Calculated properties

Task: estimate the r2SCAN meta-GGA result for SrPtAl (#198).
Answer: states at the Fermi level 0.41 per eV per atom

Q: What does r2SCAN meta-GGA give for HfCoNiGa (#216)?
A: The states at the Fermi level is 0.20 per eV per atom.

Q: What does r2SCAN+rVV10 give for Ba2NiUS5 (#36)?
A: The states at the Fermi level is 0.26 per eV per atom.

Q: What does r2SCAN meta-GGA give for Sc2Mo4Al3C3 (#63)?
A: The states at the Fermi level is 0.56 per eV per atom.

Task: estimate the r2SCAN meta-GGA result for W2As3 (P21/m).
Answer: states at the Fermi level 0.35 per eV per atom

Task: estimate the r2SCAN meta-GGA result for Ta2Nb3Fe (#65).
Answer: states at the Fermi level 0.86 per eV per atom

Q: What does r2SCAN meta-GGA give for TiPt2Zn3 (#12)?
A: The states at the Fermi level is 0.29 per eV per atom.

Q: What does r2SCAN meta-GGA give for Sr2Mg5Zn12 (#166)?
A: The states at the Fermi level is 0.33 per eV per atom.

Q: What does r2SCAN meta-GGA give for SrMn3Ge2 (#194)?
A: The states at the Fermi level is 0.34 per eV per atom.

Task: estimate the r2SCAN+rVV10 result for Ta3MoS8 (#8).
Answer: states at the Fermi level 0.23 per eV per atom

Task: estimate the r2SCAN meta-GGA result for YPt2Ga3 (#191).
Answer: states at the Fermi level 0.33 per eV per atom

Task: estimate the r2SCAN meta-GGA result for AcPdSi3 (#107).
Answer: states at the Fermi level 0.23 per eV per atom

Task: estimate the r2SCAN meta-GGA result for Pd4Pt4Al (#139).
Answer: states at the Fermi level 1.10 per eV per atom

Task: estimate the r2SCAN meta-GGA result for CaLa2Au (#99).
Answer: states at the Fermi level 0.91 per eV per atom

Q: What does r2SCAN+rVV10 give for Ba4AgZn (#123)?
A: The states at the Fermi level is 0.95 per eV per atom.

Q: What does r2SCAN meta-GGA give for Sc2Ni3PtSi4 (P-4m2)?
A: The states at the Fermi level is 0.37 per eV per atom.